First-principles data

an O vacancy near the interface of amorphous La2O3 on amorphous SiO2, 1.5 Å into the amorphous La2O3 from interface 2, at a site bonded to 4 La
functional: TASK
remark: one site in one model; shallow levels aren't counted; a nearby site is lower; a lower state of another sort isn't counted; a lower structure may be missing
equilibrium trap charge state with EF at Ev of a-La2O3: 2 e
stable charge q with the Fermi energy at the amorphous La2O3 conduction-band edge: 0.00 e